First-principles data

Q: What does r²SCAN+rVV10 give for a Cr monomer on Cu(111)?
A: The shortest distance to an Cu atom at the transition state of the lowest-barrier hop is 2.47 Å, the h<sub>TS</sub> of the easiest hop (zero at the clean surface's outermost atom) is 2.02 Å, the atoms-in-molecules (AIM) charge at the saddle point of the minimum-barrier hop is 0.53 e and the size of the adatom's Hirshfeld spin moment at the activated state of the easiest hop is 4.62 Bohr magnetons.